r2SCAN predicts that a (111)-oriented Zr₂Pd₃Cd surface [P4mm] has a surface energy of 1.58 J/m².
r2SCAN gives a (001)-oriented In₈Sn surface [I4/mmm] a surface energy of 0.34 J/m².
r2SCAN predicts that a (332)-oriented Y₄Ge₃ surface [I4̄3d] has a surface energy of 1.37 J/m².
r2SCAN+rVV10 gives a (010)-oriented MgAl₂S₄ surface [Pnma] a surface energy of 0.86 J/m².
r2SCAN predicts that a (121)-oriented Tm₂In₃ surface [P4/m] has a surface energy of 0.91 J/m².
r2SCAN+rVV10 predicts that a (101̄4)-oriented Ga₂TeS surface [P3m1] (remark: perhaps lowered by a distortion) has a surface energy of 0.23 J/m².
r2SCAN+U gives the (110) surface of Sr2FeSbO6 [P21/c] a surface energy of 1.32 J/m².
r2SCAN predicts that a (0001)-oriented LuCuS₂ surface [P6₃/mmc] (remark: may be polar) has a surface energy of 1.65 J/m².